DFT results

Crystal	System	Method	Remark	Result
pair of neutral Mo and Pd atoms in vacuum	lowest-lying state found, measured from the free-atom dissociation limit	scalar-relativistic CCSD(T)	not checked against measurements; less sure, as one determinant describes the pair poorly	interaction energy (1.8 Å apart) 2.727 eV; interaction energy (2 Å apart) -0.276 eV; interaction energy (2.2 Å apart) -1.072 eV
pair of neutral C and Zn atoms in vacuum	lowest-lying state found, measured from the free-atom dissociation limit	scalar-relativistic r²SCAN	not checked against measurements	interaction energy (0.9 Å apart) 42.71 eV; interaction energy (1 Å apart) 26.81 eV; interaction energy (1.1 Å apart) 16.46 eV; interaction energy (1.2 Å apart) 9.668 eV; interaction energy (1.3 Å apart) 5.235 eV; interaction energy (1.4 Å apart) 2.393 eV
an isolated pair of neutral Mo and Hg atoms	lowest electronic state found, relative to the separate atoms	scalar-relativistic ωB97M-V	not checked against measurements	interaction energy (2.6 Å apart) 0.092 eV; interaction energy (2.8 Å apart) -0.141 eV
pair of neutral O and Ga atoms in vacuum	lowest-lying state found, measured from the free-atom dissociation limit	scalar-relativistic LDA	not checked against measurements	interaction energy (0.125 Å apart) 11720.1 eV; interaction energy (0.15 Å apart) 8428.2 eV; interaction energy (0.2 Å apart) 4783.7 eV; interaction energy (0.25 Å apart) 3005.3 eV; interaction energy (0.3 Å apart) 2032.2 eV; interaction energy (0.35 Å apart) 1384.0 eV